With r²SCAN, we obtain for Ca7TaSi4O17F [Pc, #7] a ΔHf of -3.37 eV per atom.

Calculations on magnesium thioindate [Imma, #74] with LDA yield a ΔHf of -0.88 eV per atom.

With r²SCAN, we obtain for Zr3Ga3C5 [P6_3/mmc, #194] a ΔHf of -0.36 eV per atom.

With r²SCAN, we obtain for Na2PbIn2O6 [C2/m, #12] a ΔHf of -1.61 eV per atom.